DFT results

r²SCAN gives a 2D sheet of GeMgO4Sn2 a mean nearest-neighbor separation of 2.054 angstrom, a thickness t measured between outermost atomic centres of 2.129 angstrom, a cell length a of 5.306 angstrom, an average nearest-neighbor distance around Sn (CN = 4) of 2.217 angstrom and an average nearest-neighbor distance around Ge (CN = 4) of 2.064 angstrom.
GGA-PBE predicts that the (0001) surface of hexagonal WSi2 in P6222 (11.1 Å film) has a mean nearest-neighbor separation of 2.506 angstrom, a film thickness t from the outermost nuclear positions of 8.996 angstrom and a shortest interatomic contact of 2.441 angstrom.
GGA-PBE predicts that a (001) film of NaHg (about 8 Å thick, with Ga for the outermost Hg) has a mean nearest-neighbor separation of 2.945 angstrom, a thickness t measured between outermost atomic centres of 5.694 angstrom and a shortest interatomic distance between a substituted site and the remainder of the film of 2.942 angstrom.
GGA-PBEsol predicts that the (010) surface of Pt2Mo-type VNi2 in Immm (8.8 Å film) has a mean nearest-neighbor separation of 2.458 angstrom, a film thickness t from the outermost nuclear positions of 7.024 angstrom and a shortest interatomic contact of 2.426 angstrom.
GGA-PBE gives a (100) slab of In2N5Sc2Y in C2/m, No. 12 (19.0 Å film) a mean nearest-neighbor separation of 2.244 angstrom, a film thickness t from the outermost nuclear positions of 17.63 angstrom and a shortest interatomic contact of 2.038 angstrom.
GGA-PBEsol gives a (10-10)-cut slab of Mo3N4Ta (about 7 Å thick, with C for the outermost N) a mean nearest-neighbor separation of 2.102 angstrom, a thickness t measured between outermost atomic centres of 6.383 angstrom and a shortest interatomic distance between a substituted site and the remainder of the film of 2.044 angstrom.
GGA-PBE gives a (110) slab of Al2IrPt in P4/mmm, No. 123 (4.1 Å film) a mean nearest-neighbor separation of 2.622 angstrom, a film thickness t from the outermost nuclear positions of 2.043 angstrom and a shortest interatomic contact of 2.604 angstrom.
GGA-PBE predicts that a (001) slab of scheelite lanthanum niobate (8.8 Å film) has a mean nearest-neighbor separation of 1.963 angstrom, a film thickness t from the outermost nuclear positions of 7.637 angstrom and a shortest interatomic contact of 1.832 angstrom.
GGA-PBE predicts that a (001) slab of FeMo2 in Fmmm, No. 69 (6.4 Å film) has a mean nearest-neighbor separation of 2.586 angstrom, a film thickness t from the outermost nuclear positions of 4.107 angstrom and a shortest interatomic contact of 2.586 angstrom.
PBE+D3(BJ) gives a sheet of TaWSe4 in C2/m (1 layer) a mean nearest-neighbor separation of 2.557 angstrom, a thickness t measured between outermost atomic centres of 3.412 angstrom, a cell length a of 3.367 angstrom and a b-axis lattice constant of 5.843 angstrom.
GGA-PBE predicts that a (001) slab of GdNaO2 in I41/amd, No. 141 (10.6 Å film) has a mean nearest-neighbor separation of 2.303 angstrom, a film thickness t from the outermost nuclear positions of 8.347 angstrom and a shortest interatomic contact of 2.207 angstrom.
GGA-PBE gives a (0001) slab of beta-germanium nitride (4.7 Å film) a mean nearest-neighbor separation of 1.800 angstrom, a film thickness t from the outermost nuclear positions of 3.829 angstrom and a shortest interatomic contact of 1.742 angstrom.
r2SCAN+D3(BJ) predicts that a 2D sheet of monoclinic indium monoselenide (2 layers) has a mean nearest-neighbor separation of 2.659 angstrom, a thickness t measured between outermost atomic centres of 8.119 angstrom and an average layer-to-layer distance of 4.843 angstrom.
GGA-PBEsol gives the (100) surface of TaNb in P21/m (5.6 Å film) a mean nearest-neighbor separation of 2.663 angstrom, a film thickness t from the outermost nuclear positions of 4.233 angstrom and a shortest interatomic contact of 2.629 angstrom.
GGA-PBEsol predicts that the (11-20) surface of In2AlAs2Sb in P3m1 (6.5 Å film) has a mean nearest-neighbor separation of 2.577 angstrom, a film thickness t from the outermost nuclear positions of 5.263 angstrom and a shortest interatomic contact of 2.429 angstrom.
PBE+D3(BJ) predicts that a sheet of W2Se3S in Cm (2 layers) has a mean nearest-neighbor separation of 2.470 angstrom, a thickness t measured between outermost atomic centres of 9.809 angstrom and an average layer-to-layer distance of 6.359 angstrom.
GGA-PBE gives the (100) surface of PbSi2Ge3 in I-4m2 (4.1 Å film) a mean nearest-neighbor separation of 2.546 angstrom, a film thickness t from the outermost nuclear positions of 3.703 angstrom and a shortest interatomic contact of 2.391 angstrom.
r²SCAN predicts that a (001) slab of iron(III) tantalate in P21/c, No. 14 (7.6 Å film) (remark: not the ground state) has a mean nearest-neighbor separation of 1.918 angstrom, a film thickness t from the outermost nuclear positions of 6.660 angstrom and a shortest interatomic contact of 1.858 angstrom.
GGA-PBE gives a (111)-cut slab of cobalt disilicide (about 12 Å thick, with Ti for the outermost Si) a mean nearest-neighbor separation of 2.318 angstrom, a thickness t measured between outermost atomic centres of 11.14 angstrom and a shortest interatomic distance between a substituted site and the remainder of the film of 2.388 angstrom.
r²SCAN predicts that a (100) slab of Mo5W in C2/m, No. 12 (15.4 Å film) has a mean nearest-neighbor separation of 2.637 angstrom, a film thickness t from the outermost nuclear positions of 13.82 angstrom and a shortest interatomic contact of 2.506 angstrom.
PBE+D3(BJ) predicts that a 2D sheet of 2H-tin disulfide (3 layers) has a mean nearest-neighbor separation of 2.583 angstrom, a thickness t measured between outermost atomic centres of 14.60 angstrom and an average layer-to-layer distance of 5.818 angstrom.
PBE+D3(BJ) predicts that a 2D sheet of chromium silicon telluride in R-3, No. 148 (2 layers) has a mean nearest-neighbor separation of 2.522 angstrom, a thickness t measured between outermost atomic centres of 10.14 angstrom and an average layer-to-layer distance of 6.693 angstrom.
GGA-PBEsol gives a (010) slab of AlLi4O6Ta in Amm2, No. 38 (10.3 Å film) a mean nearest-neighbor separation of 1.857 angstrom, a film thickness t from the outermost nuclear positions of 9.097 angstrom and a shortest interatomic contact of 1.728 angstrom.
PBE+D3(BJ) predicts that a 2D sheet of silver nitrite in Imm2, No. 44 (5 layers) has a mean nearest-neighbor separation of 1.479 angstrom, a thickness t measured between outermost atomic centres of 16.42 angstrom and an average layer-to-layer distance of 3.510 angstrom.
GGA-PBE predicts that a (001) slab of tellurium in Pm-3m, No. 221 (19.2 Å film) has a mean nearest-neighbor separation of 3.137 angstrom, a film thickness t from the outermost nuclear positions of 15.85 angstrom and a shortest interatomic contact of 3.134 angstrom.
GGA-PBEsol predicts that the (11-20) surface of MgZnNF in P-6m2 (7.0 Å film) has a mean nearest-neighbor separation of 1.944 angstrom, a film thickness t from the outermost nuclear positions of 5.741 angstrom and a shortest interatomic contact of 1.866 angstrom.
GGA-PBE predicts that a (110) slab of CoFe2Ni in P4/mmm, No. 123 (4.1 Å film) has a mean nearest-neighbor separation of 2.385 angstrom, a film thickness t from the outermost nuclear positions of 2.205 angstrom and a shortest interatomic contact of 2.378 angstrom.
PBE+D3(BJ) predicts that a 2D sheet of CeLaTe6 in Amm2, No. 38 (1 layer) has a mean nearest-neighbor separation of 3.160 angstrom, a thickness t measured between outermost atomic centres of 9.198 angstrom and a cell length a of 4.374 angstrom.
GGA-PBE predicts that a (010) film of Y3Sc2InN6 (about 7 Å thick ({110} on the underlying tetragonal axes), with La for the outermost Y) has a mean nearest-neighbor separation of 2.306 angstrom, a thickness t measured between outermost atomic centres of 5.621 angstrom and a shortest interatomic distance between a substituted site and the remainder of the film of 2.409 angstrom.
LDA gives a (11-20) slab of CoIr in R-3m, No. 166 (9.2 Å film) a mean nearest-neighbor separation of 2.481 angstrom, a film thickness t from the outermost nuclear positions of 7.702 angstrom and a shortest interatomic contact of 2.424 angstrom.
GGA-PBEsol predicts that a (110)-cut slab of copper (about 10 Å thick, with Rh for the outermost Cu) has a mean nearest-neighbor separation of 2.514 angstrom, a thickness t measured between outermost atomic centres of 8.974 angstrom and a shortest interatomic distance between a substituted site and the remainder of the film of 2.552 angstrom.
r²SCAN gives the (0001) surface of α-quartz SiO2 in P3221 (7.3 Å film) a mean nearest-neighbor separation of 1.577 angstrom, a film thickness t from the outermost nuclear positions of 6.473 angstrom and a shortest interatomic contact of 1.513 angstrom.